Simulation summary

| formula | symmetry | case | expt. | theory | remark | result |
|---|---|---|---|---|---|---|
| wurtzite SiGe | P63mc | - | - | r²SCAN | doubtful: it includes the strain energy of another functional's geometry | formation enthalpy 0.04 eV/atom |
| Al2AsSb | R3m | - | - | r²SCAN | doubtful: it includes the strain energy of another functional's geometry | formation enthalpy -0.41 eV/atom |
| hexagonal TaMoN2 | P-6m2 | - | - | AM05 | - | electronic density of states near the Fermi level (within about 0.2 eV) 0.506 states/eV per atom; avg. Fermi velocity vF 3.620 10⁵ m/s |
| monoclinic Mo5Sr5Si6 | Cm | - | - | GGA-PBE | doubtful: it includes the strain energy of another functional's geometry | formation enthalpy 0.12 eV/atom |
| tetragonal TaO2Cl | P4/mmm | - | - | GGA-PBEsol | - | calculated Eg^dir 2.047 eV |
| Sn2CdZnO4 | Cm | - | - | GGA-PBE | - | ⟨d⟩ from the Sn site to its 4 NNs 2.465 angstrom |
| Ti3TaSi8 | Cm | +1.2% uniaxial strain along [010] | - | SevenNet-l3i5 (machine-learned potential) | - | volume 14.6 Å3/atom |
| cubic Fe2MgO4 | Fd-3m | - | formation enthalpy -1427 kJ/mol (magnesioferrite, 298.15 K) | GGA-PBEsol | not the ground state | formation enthalpy -1.62 eV/atom |